First-principles data

rhombohedral AmF6Fr2Rb (R-3m) by r2SCAN meta-GGA → magnetic moment 0.60 μB/atom
cubic BCo3Sn (Pm-3m) by r2SCAN meta-GGA → magnetic moment 0.56 μB/atom
orthorhombic Ba3Ga4Mg4 (Immm) by r2SCAN meta-GGA → magnetic moment 0.04 μB/atom
AgBi2TeO8 (C2/m) by r2SCAN meta-GGA → magnetic moment 0.00 μB/atom
orthorhombic CeTe6Y (Amm2) by r²SCAN+rVV10 → magnetic moment 0.10 μB/atom
monoclinic FePt3Sb8 (P2/m) by r2SCAN meta-GGA → magnetic moment 0.00 μB/atom
trigonal Br6NpTl2 (P-31m) by r²SCAN+rVV10 → magnetic moment 0.33 μB/atom
monoclinic Rb3Te4U (P2/c) by r²SCAN+rVV10 → magnetic moment 0.00 μB/atom
rhombohedral Hf2Ir3Sn2 (R3m) by r2SCAN meta-GGA → magnetic moment 0.14 μB/atom
tetragonal Al5Fe4Pt (P4/mmm) by r2SCAN meta-GGA → magnetic moment 0.00 μB/atom
orthorhombic Bi4Rh3Sr2 (Fmmm) by r²SCAN+rVV10 → magnetic moment 0.08 μB/atom
tetragonal Co2La5Zn (I4/mcm) by r2SCAN meta-GGA → magnetic moment 0.00 μB/atom
cubic InRu6Y12 (Im-3) by r2SCAN meta-GGA → magnetic moment 0.10 μB/atom
rhombohedral V9W4 (R-3m) by r2SCAN meta-GGA → magnetic moment 0.00 μB/atom
La2ScGa2 (C2/m) by r2SCAN meta-GGA → magnetic moment 0.08 μB/atom
monoclinic GeO2V (C2/m) by r²SCAN+U → magnetic moment 0.00 μB/atom
norrishite (KLiMn2O12Si4) by r²SCAN+U → magnetic moment 0.00 μB/atom
CH3CeO7S (P43) by r²SCAN+U → magnetic moment 0.08 μB/atom
orthorhombic AlScY (Cmcm) by r2SCAN meta-GGA → magnetic moment 0.00 μB/atom
GaV2S4 (Imm2) by r2SCAN meta-GGA → magnetic moment 0.00 μB/atom
rhombohedral BrClOPa (R3m) by r²SCAN+rVV10 → magnetic moment 0.25 μB/atom
tetragonal InPt2Rh (I4/mmm) by r2SCAN meta-GGA → magnetic moment 0.34 μB/atom
monoclinic NaTe2V (C2/m) by r²SCAN+rVV10 → magnetic moment 0.52 μB/atom
monoclinic SnTiZr3 (P21/c) by r2SCAN meta-GGA → magnetic moment 0.00 μB/atom